formula, case, method, remark, result
the reaction SiClN(CH3)2* → SiN(CH3)2* + Cl* on Si-terminated tetragonal WSi2(112), -, RPBE//rev-vdW-DF2, -, activation barrier from the adsorbed reactant 0.40 eV
CH3CH(a) → CH3C(a) + H(a) on the Si-terminated (112) face of the tetragonal polymorph of MoSi2, -, r2SCAN+rVV10//rev-vdW-DF2, the same calculation in rev-vdW-DF2 missed its lab check, activation barrier from the adsorbed reactant 0.86 eV
reaction Ru(EtCp)(dmpd)* → Ru(EtCp)* + dmpd* on Ru(0001), "dmpd: 2,4-dimethylpentadienyl", rev-vdW-DF2, "this method missed its lab check; an adsorbed state has a lower form, perhaps behind a barrier; only an estimate, as no saddle converged", activation barrier from the adsorbed reactant 0.77 eV
the reaction CH3C(O)2CHC(CH3)O* → acac* + O* on Mo(111), acac: acetylacetonate, RPBE//rev-vdW-DF2, -, activation barrier from the adsorbed reactant 0.67 eV
*SiCl2CH3 → *SiClCH3 + *Cl on NbSi2(10-12) (Si-terminated), -, optB88-vdW//rev-vdW-DF2, the same calculation in rev-vdW-DF2 missed its lab check, activation barrier from the adsorbed reactant 0.26 eV
cleavage of SiHN(CH3)2* into N(CH3)2* and SiH* on IrSi(011) terminated by Si (axis convention b < a < c), -, optB88-vdW//rev-vdW-DF2, the same calculation in rev-vdW-DF2 missed its lab check, activation barrier from the adsorbed reactant 0.77 eV
the reaction Ta(NH3)* → Ta(NH2)* + H* on N-terminated ε-TaN(10-11), -, optB88-vdW//rev-vdW-DF2, "the same calculation in rev-vdW-DF2 missed its lab check; the barrier may be too low, as DFT didn't follow the whole path", activation barrier from the adsorbed reactant 0.35 eV
"CH3NC(CH3)N* dissociation into CH3CNCH3* + N* on ScSi(010) (Sc/Si termination, c < a < b setting)", -, rev-vdW-DF2, this method missed its lab check; the program warned about an electronic state, activation barrier from the adsorbed reactant 1.04 eV
dissociation of adsorbed cyclo[C(CHC)CCHCHCH] into cyclo[C(CHC)CCCHCH]* and H* on Rh(211), -, RPBE//rev-vdW-DF2, -, activation barrier from the adsorbed reactant 0.73 eV
*SiH2F → *SiHF + *H on TaSi2(10-12) (Si-terminated), -, optB88-vdW//rev-vdW-DF2, the same calculation in rev-vdW-DF2 missed its lab check; the surface itself rearranges, activation barrier from the adsorbed reactant 0.27 eV
bond scission of adsorbed Al(CH3)F2 that gives Al(CH3)F* and F* on tungsten (110), -, RPBE//rev-vdW-DF2, -, activation barrier from the adsorbed reactant 0.57 eV; energy of the transition state relative to the gas-phase reactant -0.55 eV
reaction Cu(dmap)2* → Cu(dmap)* + dmap* on Al-terminated θ-CuAl2(001) precovered with 1.1 dmap per nm², "1.83 nm² cell, dmap: 1-dimethylamino-2-propoxide", r2SCAN+rVV10//rev-vdW-DF2, the same calculation in rev-vdW-DF2 missed its lab check on clean surfaces' barriers; the surface itself rearranges, activation barrier from the adsorbed reactant 0.23 eV; energy of the transition state relative to the gas-phase reactant -4.05 eV